## adsorbate-free Pt(111), surface Pt atom (bonded to 9 Pt, and to As of the adsorbate; 0.1 Å above the adsorbate-free surface's top heavy atom; one of 2 alike) beside reacted AsH3 (split into As (on Pt) and 3 × H (on Pt)), coverage = 0.94/nm2
RPBE ΔSCF on r2SCAN+rVV10 geometries results
remark: its lab check passed, but had no case like this; other products may be lower
core-level Pt 4f7/2 binding energy (from the Fermi level, calibrated to one measured line): 71.33 eV
core-level Pt 4f7/2 binding-energy shift (relative to the substrate's own line): 0.27 eV